| Formula | Case | Method | Remark | Result |
|---|---|---|---|---|
| amorphous Si3N4 with 4.3 F and 4.3 NH per nm² | surface N atom (bonded to H and Si, and to O of the adsorbate; 0.1 Å below the adsorbate-free surface's top heavy atom) beside reacted O2 (split into O (on N) and O (on Si)), coverage 0.86 per nm² | r2SCAN on r2SCAN+rVV10 geometries | one small patch, and a learned potential made the glass; the surface is metastable, as it has a lower form; other products may be lower | net Bader charge of the nitrogen atom in the ground state -0.84 e; Bader charge of N with the core hole (hole charge included) -0.85 e |
| hexagonal gallium mononitride | B-on-Ga substitution neighboring an interstitial Be atom, charge state +2 | r2SCAN | - | N Bader charge averaged over 2 atoms located 1.4 Å from the center of the defect -1.95 e; Q_N (Bader, single atom at r = 2.0 Å from the defect centre) -1.81 e; Q_N (Bader, single atom at r = 2.2 Å from the defect centre) -1.86 e; Q_N (Bader, single atom at r = 2.6 Å from the defect centre) -1.81 e; Ga Bader charge averaged over 2 atoms located 2.9 Å from the center of the defect 1.59 e; Ga Bader charge averaged over 2 atoms located 3.1 Å from the center of the defect 1.61 e |